First-principles data

HfZr2Ti4N7 (space group R3m), O dopant on a N site (O_N) (site 4 of 7), 14.3% O-doped | HSE06 | density of states within about 0.4 eV of the Fermi level: 0.326 states/eV per atom
Ti3Cr3Si2 (space group R32) | MACE-MPA-0 (machine-learned potential) | volume: 13.1 Å³/atom
LaAuS2 (space group R-3m) | HSE06 | computed smallest direct gap: 3.618 eV
Au2Zn3 (space group Fdd2), (100) surface, 4.6 Å film | AM05 | computed band gap: 0.00 eV
TiIrP (space group Pnma), neutral Ti-on-Ir antisite (Ti_Ir), 24 atoms per supercell | PBEsol | density of states within about 0.4 eV of the Fermi level: 0.530 states/eV per atom
RhPt5Pd4 (space group P4/mmm) | PBEsol (remark: without LO-TO splitting) | highest zone-center phonon: 220 cm-1
Ni3AgIn2 (space group P-6m2), Si dopant on an In site (Si_In) (6-fold site), 1 of 12 replaced | r2SCAN | substitution energy: -0.29 eV
NbMo5Pt2 (space group P-4m2) | OFR2 | density of states within about 0.4 eV of the Fermi level: 1.062 states/eV per atom
NiAuAgIn2 (space group P3m1), (11-20) surface, 6.6 Å film | r2SCAN | mean distance to the nearest neighbour: 2.674 Å | distance between the film's outermost nuclei: 5.128 Å | shortest distance between two atoms: 2.590 Å
ZrIrRhIn (space group I-4m2), Co substituting for Ir, 1 in 8 | PBEsol | density of states within about 0.4 eV of the Fermi level: 0.336 states/eV per atom
V2NbTa2C5(110) surface (space group I4/mmm), thickness t = 6.5 Å | PBEsol | density of states within about 0.2 eV of the Fermi level: 0.501 states/eV per atom
Sr4HgPb2(11-20) surface (space group R-3m), thickness t = 8.5 Å | rev-vdW-DF2 | electron affinity: 3.16 eV